S-covered Mo(100) at a coverage of 7.6 S atoms/nm², starting from the clean surface, reaction 1/2 S2(g) → S(surface), 0.79 nm² surface cell; RPBE//r2SCAN+rVV10 (remark: r2SCAN+rVV10 missed its lab check; r2SCAN+rVV10's magnetism here may be an artefact); integral reaction energy at this coverage, averaged from zero coverage: -3.16 eV; mean differential reaction energy over the coverage step from 5.1 per nm² to this coverage: -1.99 eV